Computed values

Formula	Space group	Theory	Refractive index at long wavelengths	Electronic permittivity	Refractive index at 589 nm	Birefringence at long wavelengths	Birefringence at 589 nm	Abbe number
Ge2SiF8	No. 12	r2SCAN+rVV10 shifted to the HSE06 gap	1.59	2.54	1.61	0.047	0.052	42